Relaxed structures from a DFT study of an adlayer of TiCp on Si/Ti-terminated C54-TiSi2(131) (axes a < b < c)

They can include metastable forms and reference structures, such as a clean host or a free molecule. Learned potentials proposed many of the starting structures, and made any amorphous part.

A slab (C35H35Si80Ti47), relaxed in rev-vdW-DF2 with the first 60 atoms held:
197
Lattice="15.1954 0 0 -5.8496 12.1247 0 0 0 27.5" pbc="T T F"
Si 11.738 0.119 6.04
Si 14.413 0.924 6
Ti 1.853 1.734 6.02
Si 4.489 2.544 6.04
Si 7.165 3.349 6
Ti 9.801 4.159 6.02
Si 12.437 4.969 6.04
Si -0.084 5.774 6
Ti 2.553 6.584 6.02
Si 5.189 7.394 6.04
Si 7.864 8.199 6
Ti 10.5 9.009 6.02
Si -2.059 9.819 6.04
Si 0.616 10.623 6
Ti 3.252 11.434 6.02
Si 3.791 0.17 6.575
Ti 6.427 0.98 6.595
Si 9.063 1.79 6.615
Si 11.738 2.595 6.575
Ti -0.821 3.405 6.595
Si 1.815 4.215 6.615
Si 4.49 5.019 6.575
Ti 7.126 5.83 6.595
Si 9.763 6.64 6.615
Si -2.758 7.444 6.575
Ti -0.122 8.255 6.595
Si 2.514 9.065 6.615
Si 5.189 9.869 6.575
Ti 7.826 10.679 6.595
Si -4.734 11.49 6.615
Si 10.264 0.332 8.302
Ti 12.9 1.142 8.322
Si 0.341 1.952 8.342
Si 3.016 2.757 8.302
Ti 5.652 3.567 8.322
Si 8.288 4.377 8.342
Si 10.963 5.181 8.302
Ti -1.596 5.992 8.322
Si 1.04 6.802 8.342
Si 3.715 7.606 8.302
Ti 6.351 8.417 8.322
Si 8.988 9.227 8.342
Si -3.533 10.031 8.302
Ti -0.897 10.842 8.322
Si 1.74 11.652 8.342
Ti 2.279 0.388 8.898
Si 4.915 1.198 8.918
Si 7.59 2.002 8.878
Ti 10.226 2.812 8.898
Si 12.862 3.623 8.918
Si 0.342 4.427 8.878
Ti 2.978 5.237 8.898
Si 5.614 6.048 8.918
Si 8.289 6.852 8.878
Ti 10.925 7.662 8.898
Si -1.634 8.473 8.918
Si 1.041 9.277 8.878
Ti 3.677 10.087 8.898
Si 6.313 10.898 8.918
Si 8.988 11.702 8.878
Si 14.029 2.139 10.544
Ti 1.51 2.978 10.603
Si 6.811 4.573 10.614
Si 12.061 6.224 10.646
Si -0.428 7.012 10.574
Si 7.516 9.439 10.622
Si -2.42 11.04 10.647
Si 0.261 11.877 10.632
Ti 8.714 0.565 10.746
Si 11.378 1.364 10.666
Si 4.134 3.784 10.678
Ti 9.436 5.414 10.684
Ti 2.17 7.83 10.704
Si 4.837 8.639 10.662
Ti 10.113 10.267 10.702
Si 3.406 1.38 11.109
Ti -1.205 4.667 11.123
Si 0.716 0.619 11.235
Si 11.398 3.857 11.175
Si 4.146 6.262 11.216
Ti 6.781 7.069 11.236
Si -3.13 8.698 11.177
Ti -0.456 9.491 11.188
Si 4.847 11.117 11.185
Ti 6.067 2.22 11.333
Si 8.71 3.043 11.301
Si 1.442 5.453 11.285
Si 9.403 7.897 11.312
Si 2.139 10.314 11.27
Ti 7.483 11.911 11.261
Si -0.036 3.109 12.616
Ti -1.938 7.192 12.806
Ti 12.567 2.358 12.859
Ti 5.312 4.736 12.912
Si 3.479 8.871 12.92
Ti 6.023 9.621 12.935
Si -3.832 11.278 12.915
Ti -1.278 12.082 12.864
Si 10.019 1.62 13.048
Si 7.95 5.638 13.003
Si 10.774 6.458 12.96
Si 0.576 8.013 13.03
Si 7.112 0.691 13.207
Si 4.164 2.462 13.199
Si 2.438 4.073 13.209
Si -1.928 9.644 13.327
Si 8.543 10.554 13.256
Ti 1.815 1.614 13.417
Si 5.227 7.178 13.433
Si 5.963 12.086 13.4
Ti 9.954 4.124 13.49
Si 12.659 4.765 13.485
Si -0.144 5.483 13.523
Ti 2.594 6.567 13.5
Si 7.945 8.005 13.506
Ti 3.327 11.36 13.515
Si 7.438 3.383 13.552
Ti 10.625 8.932 13.608
Si 14.441 0.866 13.714
Si 0.572 10.496 13.694
Ti 5.795 2.22 14.952
Ti 2.072 8.93 15.036
Ti -0.232 3.107 15.06
Ti 9.344 6.59 15.089
Ti 8.536 1.665 15.22
Ti -5.081 11.494 15.209
H 10.687 3.741 15.399
H 5.164 9.23 15.372
H 3.8 10.867 15.4
H 2.027 5.841 15.465
H -3.586 8.728 15.481
H 3.521 4.271 15.568
Ti 8.161 9.345 15.619
H -1.978 10.954 15.757
H 11.259 0.974 15.902
C 10.259 4.662 15.874
C 1.98 6.848 15.942
C -3.876 9.736 15.877
C 3.501 11.871 15.857
H -0.231 7.272 15.952
C 4.244 3.664 16.105
H 8.114 4.098 16.212
H 12.084 5.926 16.223
C 5.92 9.286 16.156
C -2.963 10.801 16.195
C 10.283 0.757 16.331
H 3.145 1.75 16.324
H 5.996 5.029 16.294
C 0.763 7.513 16.324
C 4.038 2.329 16.539
C 5.54 4.064 16.501
C 8.958 4.734 16.473
C 11.047 5.707 16.468
H 6.188 11.483 16.466
H 6.323 7.125 16.595
H 4.096 7.208 16.574
C 3.05 7.49 16.64
H 1.427 11.378 16.591
C 10.14 9.904 16.712
C 2.324 11.988 16.686
H 12.415 3.324 16.785
C 6.507 8.171 16.823
C 6.43 10.472 16.753
C 13.49 3.266 16.924
H -1.075 5.419 16.905
C -0.81 4.37 16.981
H 9.588 8.972 17.01
H 13.846 1.068 17.105
C -0.949 2.08 17.097
C 5.212 1.899 17.212
C 6.143 2.979 17.191
C 0.501 3.863 17.179
C 1.1 8.591 17.173
C -3.553 11.595 17.197
C 0.418 2.448 17.256
H 1.41 4.454 17.272
C 9.666 1.466 17.384
C 8.933 5.828 17.361
C 10.225 6.429 17.362
C 2.518 8.587 17.354
H 1.243 1.779 17.456
C -4.826 11.081 17.519
C 8.385 0.906 17.608
H 0.4 9.304 17.604
H 2.756 0.338 17.663
H 5.376 0.919 17.658
H 7.096 3.023 17.701
C 7.362 8.68 17.83
C 7.305 10.097 17.788
H 10.089 2.317 17.917
H 8.072 6.135 17.947
H 3.094 9.31 17.93
H 10.543 7.274 17.969
H -5.503 11.515 18.249
H 7.68 1.223 18.37
H 7.956 8.102 18.533
H 7.836 10.773 18.45

A slab (C40H40Si80Ti48), relaxed in rev-vdW-DF2 with the first 60 atoms held:
208
Lattice="15.1954 0 0 -5.8496 12.1247 0 0 0 27.5" pbc="T T F"
Si 11.738 0.119 6.04
Si 14.413 0.924 6
Ti 1.853 1.734 6.02
Si 4.489 2.544 6.04
Si 7.165 3.349 6
Ti 9.801 4.159 6.02
Si 12.437 4.969 6.04
Si -0.084 5.774 6
Ti 2.553 6.584 6.02
Si 5.189 7.394 6.04
Si 7.864 8.199 6
Ti 10.5 9.009 6.02
Si -2.059 9.819 6.04
Si 0.616 10.623 6
Ti 3.252 11.434 6.02
Si 3.791 0.17 6.575
Ti 6.427 0.98 6.595
Si 9.063 1.79 6.615
Si 11.738 2.595 6.575
Ti -0.821 3.405 6.595
Si 1.815 4.215 6.615
Si 4.49 5.019 6.575
Ti 7.126 5.83 6.595
Si 9.763 6.64 6.615
Si -2.758 7.444 6.575
Ti -0.122 8.255 6.595
Si 2.514 9.065 6.615
Si 5.189 9.869 6.575
Ti 7.826 10.679 6.595
Si -4.734 11.49 6.615
Si 10.264 0.332 8.302
Ti 12.9 1.142 8.322
Si 0.341 1.952 8.342
Si 3.016 2.757 8.302
Ti 5.652 3.567 8.322
Si 8.288 4.377 8.342
Si 10.963 5.181 8.302
Ti -1.596 5.992 8.322
Si 1.04 6.802 8.342
Si 3.715 7.606 8.302
Ti 6.351 8.417 8.322
Si 8.988 9.227 8.342
Si -3.533 10.031 8.302
Ti -0.897 10.842 8.322
Si 1.74 11.652 8.342
Ti 2.279 0.388 8.898
Si 4.915 1.198 8.918
Si 7.59 2.002 8.878
Ti 10.226 2.812 8.898
Si 12.862 3.623 8.918
Si 0.342 4.427 8.878
Ti 2.978 5.237 8.898
Si 5.614 6.048 8.918
Si 8.289 6.852 8.878
Ti 10.925 7.662 8.898
Si -1.634 8.473 8.918
Si 1.041 9.277 8.878
Ti 3.677 10.087 8.898
Si 6.313 10.898 8.918
Si 8.988 11.702 8.878
Si 6.819 4.592 10.539
Si 14.072 2.178 10.633
Si 4.13 3.766 10.638
Ti 9.454 5.41 10.635
Si -0.433 7.012 10.628
Si 4.816 8.649 10.649
Si 7.502 9.45 10.595
Si 0.245 11.844 10.61
Ti 8.722 0.565 10.683
Si 11.391 1.367 10.667
Ti 1.509 2.981 10.673
Si 12.088 6.205 10.673
Ti 2.18 7.834 10.671
Ti 10.085 10.283 10.747
Si -2.445 11.041 10.672
Si 4.133 6.294 11.144
Si 3.447 1.387 11.215
Ti 6.099 2.206 11.153
Si 8.698 3.048 11.199
Si 11.392 3.844 11.171
Ti 6.746 7.082 11.186
Si -3.15 8.671 11.189
Si 2.135 10.314 11.245
Si 4.829 11.139 11.16
Ti 7.494 11.929 11.246
Si 0.768 0.632 11.308
Ti -1.165 4.646 11.322
Si 1.445 5.47 11.31
Si 9.372 7.894 11.273
Ti -0.501 9.485 11.308
Si 2.764 4.009 12.831
Ti 5.308 4.787 12.751
Si 3.448 8.84 12.79
Ti 5.988 9.625 12.826
Ti 12.547 2.387 12.905
Si 7.865 5.598 12.874
Ti -1.928 7.174 12.903
Ti -1.247 11.961 12.883
Si 9.95 1.586 12.983
Si 0.077 3.123 12.954
Si 10.631 6.449 12.983
Si 0.729 7.957 12.986
Si 7.162 0.816 13.1
Si -3.939 11.313 13.082
Si 7.221 3.268 13.325
Si 8.474 10.514 13.257
Si 4.812 2.288 13.387
Ti 9.816 4.057 13.405
Si 12.315 4.841 13.44
Si 7.907 8.019 13.406
Si -2.3 9.63 13.389
Si 0.898 10.601 13.419
Ti 3.377 11.351 13.445
Si 6.114 12.085 13.386
Ti 2.786 6.476 13.52
Si 5.417 7.197 13.529
Ti 2.063 1.675 13.641
Si 0.217 5.694 13.639
Ti 10.427 8.886 13.597
Si 14.465 0.987 13.834
Ti -0.453 9.265 14.91
Ti -1.158 4.151 15.045
Ti 3.915 3.828 15.056
Ti 9.047 6.452 15.128
H 2.925 10.392 15.111
Ti 8.394 2.136 15.239
H 10.186 4.777 15.165
Ti 4.087 8.676 15.23
Ti -5.32 11.579 15.329
Ti 10.751 0.747 15.405
H 7.289 4.869 15.384
H 2.85 5.786 15.399
H 2.011 1.356 15.548
H 10.242 9.351 15.536
H 5.82 10.159 15.517
C 9.399 3.994 15.607
C 3.73 11.096 15.64
H -2.419 11.427 15.766
C 2.663 2.275 15.86
H 1.234 3.989 15.943
C 3.321 6.723 15.875
C 9.76 8.359 15.892
H 0.209 12.054 15.909
C 8.025 4.317 15.989
H 7.553 8.844 15.965
H 5.508 6.18 16.106
H -1.835 6.902 16.082
C 5.047 10.658 16.138
C -1.634 10.812 16.208
C 8.38 8.238 16.318
C -0.253 11.148 16.3
C 2.117 3.513 16.353
C 4.663 6.785 16.424
H 4.555 1.224 16.483
H 11.498 5.007 16.538
C -1.674 5.933 16.548
H 1.473 7.828 16.472
C 3.894 2.074 16.58
C 9.891 3.05 16.615
H 11.572 7.234 16.57
C 10.507 7.394 16.649
C 2.529 7.65 16.635
C 3.225 12.046 16.631
H 8.02 0.211 16.729
H 13.357 0.756 16.773
H 10.948 2.812 16.772
C 12.553 4.92 16.751
C -1.819 9.551 16.837
H 0.524 1.978 17.032
C -0.422 5.434 16.972
H 0.524 5.968 16.953
H -2.766 9.036 16.955
C 0.406 10.095 16.984
C 14.292 0.278 17.054
C 0.342 0.93 17.2
C 7.712 3.594 17.167
C 8.305 7.173 17.249
H 1.466 10.064 17.204
C 13.206 3.79 17.305
C 2.995 4.057 17.317
C -0.557 9.106 17.309
H 7.891 10.254 17.323
C 8.646 11.027 17.314
C 4.096 3.179 17.442
C 4.683 7.799 17.406
C 5.302 11.331 17.363
C -0.621 4.118 17.457
C 9.612 6.656 17.451
C 3.374 8.335 17.534
C 8.831 2.851 17.56
H 12.749 2.861 17.636
C -5.174 10.83 17.619
C -4.532 12.089 17.551
C 10.065 0.032 17.668
H 2.371 0.159 17.735
H 6.744 3.586 17.658
H 7.401 6.777 17.706
H 2.874 5.001 17.845
H -0.375 8.178 17.847
H 0.129 3.509 17.945
H -4.714 9.888 17.903
H 5.559 8.147 17.951
H 6.208 11.258 17.958
H 4.924 3.312 18.133
H 9.866 5.804 18.081
H 3.101 9.163 18.186
H 8.849 2.209 18.434
H 10.024 0.661 18.553

A slab (C40H40Si80Ti48), relaxed in rev-vdW-DF2 with the first 60 atoms held:
208
Lattice="15.1954 0 0 -5.8496 12.1247 0 0 0 27.5" pbc="T T F"
Si 11.738 0.119 6.04
Si 14.413 0.924 6
Ti 1.853 1.734 6.02
Si 4.489 2.544 6.04
Si 7.165 3.349 6
Ti 9.801 4.159 6.02
Si 12.437 4.969 6.04
Si -0.084 5.774 6
Ti 2.553 6.584 6.02
Si 5.189 7.394 6.04
Si 7.864 8.199 6
Ti 10.5 9.009 6.02
Si -2.059 9.819 6.04
Si 0.616 10.623 6
Ti 3.252 11.434 6.02
Si 3.791 0.17 6.575
Ti 6.427 0.98 6.595
Si 9.063 1.79 6.615
Si 11.738 2.595 6.575
Ti -0.821 3.405 6.595
Si 1.815 4.215 6.615
Si 4.49 5.019 6.575
Ti 7.126 5.83 6.595
Si 9.763 6.64 6.615
Si -2.758 7.444 6.575
Ti -0.122 8.255 6.595
Si 2.514 9.065 6.615
Si 5.189 9.869 6.575
Ti 7.826 10.679 6.595
Si -4.734 11.49 6.615
Si 10.264 0.332 8.302
Ti 12.9 1.142 8.322
Si 0.341 1.952 8.342
Si 3.016 2.757 8.302
Ti 5.652 3.567 8.322
Si 8.288 4.377 8.342
Si 10.963 5.181 8.302
Ti -1.596 5.992 8.322
Si 1.04 6.802 8.342
Si 3.715 7.606 8.302
Ti 6.351 8.417 8.322
Si 8.988 9.227 8.342
Si -3.533 10.031 8.302
Ti -0.897 10.842 8.322
Si 1.74 11.652 8.342
Ti 2.279 0.388 8.898
Si 4.915 1.198 8.918
Si 7.59 2.002 8.878
Ti 10.226 2.812 8.898
Si 12.862 3.623 8.918
Si 0.342 4.427 8.878
Ti 2.978 5.237 8.898
Si 5.614 6.048 8.918
Si 8.289 6.852 8.878
Ti 10.925 7.662 8.898
Si -1.634 8.473 8.918
Si 1.041 9.277 8.878
Ti 3.677 10.087 8.898
Si 6.313 10.898 8.918
Si 8.988 11.702 8.878
Ti 8.745 0.53 10.622
Si 14.032 2.166 10.604
Si 4.145 3.788 10.648
Si 6.831 4.572 10.584
Ti 9.434 5.4 10.646
Si 12.09 6.223 10.636
Si -0.454 7.013 10.613
Si 7.516 9.442 10.624
Si 0.264 11.846 10.608
Si 11.361 1.374 10.693
Ti 1.484 2.991 10.659
Ti 2.166 7.83 10.7
Si 4.826 8.649 10.651
Ti 10.113 10.267 10.715
Si -2.426 11.069 10.673
Si 3.453 1.42 11.149
Si 0.712 0.623 11.231
Si 11.4 3.864 11.184
Si 4.15 6.288 11.187
Ti 6.764 7.077 11.206
Si 9.374 7.881 11.235
Si -3.118 8.702 11.178
Si 4.84 11.135 11.197
Ti 7.47 11.91 11.236
Ti 6.086 2.211 11.29
Si 8.724 3.004 11.273
Ti -1.201 4.645 11.268
Si 1.405 5.473 11.27
Ti -0.492 9.489 11.303
Si 2.148 10.303 11.296
Si 7.364 0.644 12.835
Ti 5.32 4.752 12.841
Si 10.754 6.434 12.823
Ti 12.514 2.403 12.898
Si 2.718 4.016 12.899
Si 7.921 5.664 12.945
Ti -1.961 7.212 12.89
Si 3.479 8.805 12.927
Ti 5.997 9.641 12.878
Ti -1.249 12.088 12.884
Si -0.075 3.18 12.988
Si 0.628 7.997 13.089
Si 8.565 10.548 13.126
Si -3.819 11.282 13.142
Si 10.006 1.579 13.185
Ti 1.897 1.656 13.341
Si 7.411 3.318 13.412
Ti 9.897 4.131 13.4
Ti 10.534 8.914 13.436
Si 14.425 0.848 13.497
Si 4.411 2.419 13.457
Ti 2.623 6.451 13.484
Si 5.27 7.178 13.475
Si -1.973 9.703 13.462
Ti 3.36 11.248 13.526
Si 5.965 12.107 13.48
Si -0.05 5.597 13.597
Si 7.82 8.025 13.573
Si 12.564 4.816 13.684
Si 0.679 10.606 13.756
Ti 6.289 1.685 14.895
H 2.566 2.325 14.999
Ti 9.477 6.766 15.02
Ti 2.105 8.963 15.092
H 9.497 3.507 15.238
Ti 1.382 4.112 15.188
H 2.881 6.931 15.331
Ti -5.25 11.894 15.395
C 1.827 1.544 15.518
C 9.426 4.697 15.526
H 7.198 4.959 15.54
H 5.083 9.286 15.507
Ti 8.699 9.439 15.499
H -1.153 7.569 15.643
Ti -3.271 9.739 15.607
Ti 11.418 3.557 15.732
H 3.62 11.595 15.669
H -0.215 2.513 15.755
C 2.383 5.973 15.768
H 13.216 1.368 15.896
H 4.183 4.659 15.973
C 8.151 5.198 16.002
H 11.465 5.556 16.059
C 4.178 9.437 16.088
C 3.332 10.59 16.052
H 3.499 0.221 16.198
C 0.63 1.995 16.233
H -0.345 10.066 16.234
H 6.111 10.838 16.156
C 3.2 4.933 16.344
C 2.487 0.569 16.386
H 0.336 6.706 16.398
C -1.59 8.226 16.393
C 10.421 5.291 16.451
C 1.15 6 16.519
C 12.643 1.909 16.64
H 10.729 0.752 16.672
C -1.173 9.545 16.709
C 6.939 10.418 16.71
H 14.063 0.088 16.899
C 7.383 2.556 16.877
C 6.08 3.1 16.899
H 8.31 3.107 16.851
H 5.832 4.155 16.877
C 3.598 8.472 16.927
C 2.228 10.31 16.935
H 8.139 0.5 17.029
C 5.899 0.819 17.035
C 7.284 1.156 16.964
C 11.31 1.599 17.025
C 5.163 2.033 16.997
H 4.086 2.124 17.024
C 8.14 11.13 16.982
C 8.35 6.044 17.101
H 4.005 7.484 17.132
H -0.374 11.949 17.124
H -1.218 3.628 17.237
H -3.244 6.985 17.18
C -2.734 7.932 17.167
H 6.331 8.326 17.184
C 7.067 9.121 17.245
H 1.396 10.95 17.175
C 13.026 3.114 17.31
C 2.447 4.291 17.35
C 9.735 6.147 17.365
C 2.382 8.999 17.44
C 0.633 1.365 17.511
C 1.191 4.944 17.455
C 1.746 0.523 17.605
H 7.558 6.551 17.643
C -2.07 10.059 17.679
C 8.986 10.276 17.756
C 10.866 2.602 17.917
H 2.744 3.419 17.929
C 8.338 9.032 17.882
C -3.047 9.066 17.956
C 11.92 3.533 18.091
H 0.396 4.67 18.145
H 10.193 6.742 18.15
H 1.691 8.491 18.11
H 9.92 10.555 18.217
H -2.004 11.035 18.151
H -0.149 1.457 18.264
H 9.879 2.67 18.369
H 8.719 8.188 18.442
H -3.867 12.038 18.474
H 11.877 4.43 18.706
H -3.845 9.131 18.689

A slab (C40H40Si80Ti48), relaxed in rev-vdW-DF2 with the first 60 atoms held:
208
Lattice="15.1954 0 0 -5.8496 12.1247 0 0 0 27.5" pbc="T T F"
Si 11.738 0.119 6.04
Si 14.413 0.924 6
Ti 1.853 1.734 6.02
Si 4.489 2.544 6.04
Si 7.165 3.349 6
Ti 9.801 4.159 6.02
Si 12.437 4.969 6.04
Si -0.084 5.774 6
Ti 2.553 6.584 6.02
Si 5.189 7.394 6.04
Si 7.864 8.199 6
Ti 10.5 9.009 6.02
Si -2.059 9.819 6.04
Si 0.616 10.623 6
Ti 3.252 11.434 6.02
Si 3.791 0.17 6.575
Ti 6.427 0.98 6.595
Si 9.063 1.79 6.615
Si 11.738 2.595 6.575
Ti -0.821 3.405 6.595
Si 1.815 4.215 6.615
Si 4.49 5.019 6.575
Ti 7.126 5.83 6.595
Si 9.763 6.64 6.615
Si -2.758 7.444 6.575
Ti -0.122 8.255 6.595
Si 2.514 9.065 6.615
Si 5.189 9.869 6.575
Ti 7.826 10.679 6.595
Si -4.734 11.49 6.615
Si 10.264 0.332 8.302
Ti 12.9 1.142 8.322
Si 0.341 1.952 8.342
Si 3.016 2.757 8.302
Ti 5.652 3.567 8.322
Si 8.288 4.377 8.342
Si 10.963 5.181 8.302
Ti -1.596 5.992 8.322
Si 1.04 6.802 8.342
Si 3.715 7.606 8.302
Ti 6.351 8.417 8.322
Si 8.988 9.227 8.342
Si -3.533 10.031 8.302
Ti -0.897 10.842 8.322
Si 1.74 11.652 8.342
Ti 2.279 0.388 8.898
Si 4.915 1.198 8.918
Si 7.59 2.002 8.878
Ti 10.226 2.812 8.898
Si 12.862 3.623 8.918
Si 0.342 4.427 8.878
Ti 2.978 5.237 8.898
Si 5.614 6.048 8.918
Si 8.289 6.852 8.878
Ti 10.925 7.662 8.898
Si -1.634 8.473 8.918
Si 1.041 9.277 8.878
Ti 3.677 10.087 8.898
Si 6.313 10.898 8.918
Si 8.988 11.702 8.878
Si 6.812 4.588 10.547
Si 14.06 2.179 10.646
Si 4.126 3.777 10.632
Ti 9.446 5.396 10.627
Si -0.442 7.018 10.632
Si 7.497 9.463 10.623
Si 0.234 11.86 10.61
Ti 8.714 0.564 10.704
Si 11.387 1.373 10.67
Ti 1.484 2.982 10.7
Si 12.089 6.2 10.656
Ti 2.183 7.844 10.677
Si 4.818 8.663 10.693
Ti 10.112 10.26 10.698
Si -2.472 11.055 10.704
Si 4.133 6.29 11.137
Si 3.457 1.409 11.18
Ti 6.074 2.224 11.191
Si 8.689 3.049 11.198
Si 11.394 3.827 11.18
Ti 6.764 7.08 11.16
Si 9.368 7.881 11.232
Si -3.14 8.677 11.183
Si 2.12 10.311 11.245
Si 4.829 11.128 11.156
Si 0.762 0.613 11.263
Ti -1.174 4.652 11.306
Si 1.438 5.479 11.275
Ti -0.511 9.494 11.283
Ti 7.462 11.938 11.328
Si 2.742 4.019 12.812
Ti 5.292 4.775 12.769
Ti 12.557 2.376 12.937
Si 7.852 5.61 12.889
Si 10.616 6.438 12.934
Ti -1.953 7.191 12.897
Si 3.422 8.839 12.91
Ti 5.972 9.661 12.926
Ti -1.28 12.013 12.889
Si 0.03 3.172 13.023
Si 0.724 8.005 12.971
Si 8.614 10.388 12.99
Si 7.119 0.84 13.118
Si 9.894 1.636 13.106
Si -3.927 11.312 13.075
Si 7.237 3.273 13.339
Si 11.642 0.025 13.375
Ti 9.816 4.088 13.401
Si 12.309 4.845 13.431
Si 5.439 7.204 13.408
Si 7.91 8.011 13.433
Si -2.297 9.652 13.422
Si 0.815 10.592 13.375
Ti 3.294 11.388 13.41
Si 14.707 0.882 13.512
Ti 2.065 1.691 13.477
Si 4.76 2.344 13.48
Ti 2.74 6.467 13.477
Ti 10.476 8.835 13.477
Si 0.189 5.76 13.599
Ti -0.48 9.229 14.945
H 2.385 10.707 14.958
Ti -1.146 4.311 15.059
H 10.222 4.856 15.137
Ti 9.104 6.52 15.131
Ti 7.574 11.567 15.062
Ti 3.626 3.863 15.158
H 2.505 5.574 15.209
Ti 8.447 2.233 15.291
Ti 4.265 8.267 15.334
H 2.709 0.908 15.439
H 7.324 4.943 15.384
H 10.225 9.458 15.44
C 9.436 4.092 15.618
C 3.221 11.185 15.608
Ti 10.624 0.49 15.663
H 5.367 5.606 15.673
C 3.228 6.393 15.705
H 5.173 10.042 15.748
C 9.836 8.494 15.865
H 0.084 12.003 15.918
C 2.918 1.842 15.998
C 8.059 4.413 16.005
H 0.943 2.849 16.104
H -1.624 7.059 16.108
H 7.618 8.917 16.065
H -2.508 11.25 16.055
C 4.593 6.177 16.192
H 14.041 2.103 16.254
C 8.483 8.319 16.345
C 4.192 10.341 16.317
H 0.939 0.427 16.435
C 1.972 2.807 16.435
H -3.491 7.409 16.378
C -1.65 10.685 16.404
C -0.285 11.086 16.365
C 8.648 0.131 16.514
H 7.634 0.573 16.478
H 5.084 1.576 16.543
H 11.581 5.295 16.542
C 14.008 1.08 16.596
C 4.163 2.137 16.643
C -1.527 6.083 16.573
C 10.648 7.539 16.55
H 1.627 7.711 16.557
C -0.086 0.207 16.702
C 9.953 3.207 16.663
C 2.623 7.295 16.666
H 11.006 2.964 16.777
C 12.623 5.151 16.78
H 0.671 5.94 16.945
C 12.824 0.391 17.024
C -0.312 5.484 16.984
C -1.709 9.413 17.026
C 0.492 10.058 16.967
H 1.57 10.056 17.093
C 7.765 3.717 17.209
C 8.797 11.106 17.207
C 2.624 3.718 17.3
C 13.188 3.983 17.33
C 8.494 7.253 17.274
H -2.615 8.868 17.26
H 11.919 0.89 17.419
C 3.974 3.294 17.435
C 9.823 6.766 17.394
C 4.785 6.978 17.357
C -0.389 9.026 17.368
H 9.416 10.246 17.43
C 7.402 11.186 17.393
C -0.61 4.184 17.457
C 8.915 3.027 17.622
C 3.577 7.66 17.633
C 4.343 10.932 17.616
H 12.66 3.102 17.676
H 6.801 3.702 17.713
C 3.523 12.054 17.743
H 2.193 4.596 17.771
H 7.635 6.828 17.784
H 6.791 10.387 17.793
H 0.079 3.479 17.909
H 5.702 7.068 17.932
H -0.115 8.107 17.88
H 4.72 3.791 18.049
H 10.131 5.921 18.006
H 3.428 8.392 18.424
H 5.009 10.589 18.404
H 8.976 2.43 18.526
H 9.28 0.511 18.656
